DFT results

Within r²SCAN+rVV10, tetragonal Rb$_{2}$GeI$_{2}$Cl$_{2}$ in I4/mmm is found to have a valence-band hole effective mass within the ab plane of 0.18 m_e.
Within hybrid DFT (HSE06), orthorhombic Zn$_{2}$PtO$_{4}$ in Imma is found to have a calculated energy band gap of 2.34 eV.
monoclinic La$_{16}$Co$_{5}$Ir$_{3}$ in Cm was studied in DFT (r2SCAN), where its mean La Bader volume equals 33.0 Å³, its mean Co Bader volume equals 27.2 Å³ and its mean Ir Bader volume equals 34.5 Å³.
AgCuTiSe3 in P21/m was studied in DFT (r2SCAN), where its electron occupation of the 4p subshell per selenium atom equals 4.7 and its occupied Se 4p band centre relative to the VBM equals -3.52 eV.
tetragonal ScPd$_{4}$CuGa$_{2}$ in P4/mmm was studied in DFT (r2SCAN), where its colour parameter L* equals 74, its CIELAB red-green coordinate a* equals -2, its yellowness (b*) equals -1 and its CIELAB chroma equals 2.
monoclinic Pd$_{4}$BBi in C2/c was studied in DFT (r2SCAN), where its DOS at E$_{F}$ with SOC equals 0.32 per eV per atom.
orthorhombic Sr$_{3}$GeAs$_{4}$ in Pnma was studied in r²SCAN+rVV10, where its cell volume per atom equals 27.2 Å^3/atom.
Within r²SCAN+rVV10, 2H-MoSeS in P6$_{3}$mc is found to have an electron occupation of the 4d subshell per molybdenum atom of 5.2, an occupied Mo 4d band centre relative to the VBM of -3.37 eV, an electron occupation of the 4p subshell per selenium atom of 4.2, an occupied Se 4p band centre relative to the VBM of -3.70 eV, an electron occupation of the 3p subshell per sulfur atom of 4.3 and an occupied S 3p band centre relative to the VBM of -3.86 eV.
Within DFT (r2SCAN), cubic CaIrP in P2$_{1}$3 is found to have an interband contribution to ε$_{2}$ at 3 eV of 12 and an interband contribution to ε$_{2}$ at 5 eV of 5.1.
TlCu2SnBr8 in P-1 was studied in r²SCAN+rVV10, where its calculated minimum vertical gap between the valence and conduction bands equals 0.37 eV and its calculated band gap in the presence of spin-orbit coupling equals 0.37 eV.
orthorhombic Ta$_{2}$Ru$_{5}$P in Pbam was studied in DFT (r2SCAN), where its average partial charge on tantalum by Bader partitioning equals 1.46 e, its average partial charge on ruthenium by Bader partitioning equals -0.51 e and its average partial charge on phosphorus by Bader partitioning equals -0.39 e.
Within r²SCAN+rVV10 shifted to the HSE06 gap, monoclinic Ca$_{2}$MgCl$_{6}$ in C2/m is found to have a refractive index in the long-wavelength limit of 1.68, an electronic dielectric constant of 2.83, a RI at 589 nm of 1.70, a birefringence in the long-wavelength limit of 0.040, an optical birefringence at 589 nm of 0.043 and an Abbe number V$_{d}$ of 47.
Within r²SCAN+rVV10, triclinic C$_{12}$H$_{7}$NO$_{3}$ in P$\bar{1}$ is found to have an electron occupation of the 2p subshell per nitrogen atom of 1.8 and an occupied N 2p band centre relative to the VBM of -7.89 eV.
monoclinic RbHgF$_{2}$ in Pm was studied in hybrid DFT (HSE06), where its calculated energy band gap equals 3.11 eV.
Within r²SCAN+rVV10 shifted to the HSE06 gap, triclinic CsCuICl$_{6}$ in P1 is found to have a refractive index at 589 nm for light polarized at 49° to a of 1.68, a refractive index at 589 nm for light polarized at 52° to a of 2.17 and a n(589 nm) at 41° from c of 2.26.
orthorhombic Sc$_{7}$SnS$_{5}$ in Cmcm was studied in DFT (r2SCAN), where its (ρλ)_max (worst transport axis) equals 28.8 ×10⁻¹⁶ Ω m².
orthorhombic FeCoAlB$_{2}$ in Amm2 was studied in DFT (r2SCAN), where its mean interband ε″ (800–2500 nm) equals 20.
Within hybrid DFT (HSE06), monoclinic Nb$_{15}$MoO$_{41}$ in C2 is found to have a calculated bandgap E$_{g}$ for a single spin orientation of 3.48 eV.
CoNi14Ga in Amm2 was studied in DFT (r2SCAN), where its cell volume per atom equals 10.7 Å^3/atom.
Cs2Gd2SeS3 in P3m1 was studied in r²SCAN+rVV10, where its E$_{f}$ equals -2.10 eV per atom.
Within r²SCAN+U+rVV10 shifted to the HSE06 gap, rhombohedral MnGe$_{3}$I$_{8}$ in R$\bar{3}$m is found to have a direct absorption edge (α = 1 μm⁻¹) of 3.09 eV, a calculated absorption edge offset above E$_{g}$ of 0.24 eV, a direct absorption edge (α = 10 μm⁻¹) of 3.21 eV, an α$_{dir}$(589 nm) of 0.00 per μm and a theoretical maximum power conversion efficiency of a 0.5 μm thick solar cell from direct absorption of 3.6 %.
orthorhombic Rb$_{2}$Zn(N$_{3}$)$_{4}$ in Pca2$_{1}$ was studied in DFT (r2SCAN), where its effective mass of electrons equals 4.90 m_e.
orthorhombic Cs$_{2}$AgCrS$_{4}$ in Fddd was studied in r²SCAN+rVV10, where its magnetization equals 0.050 T and its spin polarization at the Fermi level equals 100 %.
rhombohedral K$_{3}$Pm$_{3}$ZrS$_{8}$ in R$\bar{3}$m was studied in hybrid DFT (HSE06) (remark: 4f levels left out), where its calculated energy band gap equals 2.71 eV.
Within DFT (r2SCAN), tetragonal Pd$_{5}$Pt$_{4}$Si$_{4}$ in I4/m is found to have a 450 nm reflectance of 49 %, a 550 nm reflectance of 55 %, a 633 nm reflectance of 56 % and a 650 nm reflectance of 57 %.
Within DFT (r2SCAN), monoclinic Ag$_{3}$SbI$_{2}$F$_{6}$ in C2/m is found to have an electron effective mass m$_{e}$* at 20° to [101] of 0.38 m_e, an electron mass parallel to the b-axis of 0.40 m_e and an electron effective mass m$_{e}$* at 32° to [10$\bar{1}$] of 0.50 m_e.
Within DFT (r2SCAN), orthorhombic Sr$_{2}$Rh$_{3}$Ir$_{2}$B$_{4}$ in Fmmm is found to have an interband contribution to ε$_{2}$ at 0.5 eV of 26, an interband contribution to ε$_{2}$ at 0.75 eV of 19, an interband contribution to ε$_{2}$ at 1 eV of 16, an interband contribution to ε$_{2}$ at 1.25 eV of 20, an interband contribution to ε$_{2}$ at 1.5 eV of 16 and an interband contribution to ε$_{2}$ at 2 eV of 19.
Within r²SCAN+rVV10, monoclinic NdTbBr$_{5}$ in P2$_{1}$/m is found to have an electron mass parallel to the b-axis of 0.86 m_e, an electron mass 3° off the a-axis of 2.4 m_e and an electron effective mass in a direction tilted 3 degrees from the perpendicular to the ab plane of 8.2 m_e.
NaTlPdF6 in P42nm was studied in r²SCAN shifted to the HSE06 gap, where its direct absorption edge (α = 1 μm⁻¹) equals 3.51 eV, its calculated absorption edge offset above E$_{g}$ equals 0.23 eV, its direct absorption edge (α = 10 μm⁻¹) equals 3.60 eV, its α$_{dir}$(589 nm) equals 0.00 per μm and its theoretical maximum power conversion efficiency of a 0.5 μm thick solar cell from direct absorption equals 1.4 %.
hexagonal EuCuP in P6$_{3}$/mmc was studied in DFT (r2SCAN), where its Cu quadrupolar coupling magnitude equals 49.7 MHz, its position of the highest-frequency peak in the copper NQR spectrum equals 24.8 MHz, its principal EFG component V$_{zz}$ at the P site equals -1.84 ×10²¹ V/m² and its asymmetry parameter of the electric field gradient at P equals 0.00.
Ag14AlSn in Amm2 was studied in DFT (r2SCAN), where its D(E$_{F}$) equals 0.25 per eV per atom.
Within DFT (r2SCAN), monoclinic YRuGe$_{2}$ in P2$_{1}$/m is found to have a colour parameter L* of 73, a CIELAB red-green coordinate a* of 1, a yellowness (b*) of 2 and a CIELAB chroma of 2.